Computed values

Q: What does PBE give for Ti₃GeO₈ [Immm]?
A: The volume per atom is 10.5 Å3/atom.

Task: estimate the PW91 result for a neutral Zn monovacancy (VZn) in zincochromite (zinc chromite) (28-atom cell) (remark: not the ground state).
Answer: total spin magnetic moment of the cell 22 Bohr magnetons and largest atomic spin magnetic moment 2.563 Bohr magnetons

Task: estimate the PBE0@PBE result for the (1 1 0) facet of ordered Mg₀.₅Cd₀.₅Se [I4̄2d] (12.7 Å film).
Answer: electron affinity χ 3.54 eV

Task: estimate the PBE result for Sc-site Sn (SnSc) in thortveitite (scandium disilicate) [C2/m] (1 in 10).
Answer: unit cell dimension a 6.594 angstrom, lattice parameter b 8.609 angstrom, c 4.730 angstrom, mean dopant-site bond length (CN = 6) 2.266 angstrom and ΔV/V (per-atom volumes) 1.029 %

Task: estimate the r2SCAN result for a neutral P monovacancy (VP) (next to 4 Al) in GaAl₃P₃As [R3m] (32-atom cell, from the pure elements) (remark: doubtful: it includes the strain energy of another functional's geometry).
Answer: E_form 4.44 eV

In the lab, unstrained BP (F-43m) shows a band gap of 2.0 eV (298 K).
Q: What does HSE06+D3(BJ)-ATM give for boron phosphide (BP) [I4̄m2] (under +1.5% of biaxial strain in the (001) plane)?
A: The theoretical widest DOS gap near the Fermi level EF is 1.682 eV and the theoretical gap between the highest occupied and lowest unoccupied levels is 1.682 eV.

Experiment gives Ag (Fm-3m) a mean surface energy of 1.14 J/m² (crystal-vapor).
Task: estimate the SCC-DFTB (tight binding) result for the (101̄0) facet of hexagonal close-packed silver (4.9 Å film).
Answer: surface energy σ 1.04 J/m^2

Task: estimate the LDA result for the (1 1 0) facet of ordered Hf₀.₅Zr₀.₅C [P4/mmm] (9.3 Å film) (remark: doubtful: it includes the strain energy of another functional's geometry).
Answer: surface energy σ 2.06 J/m^2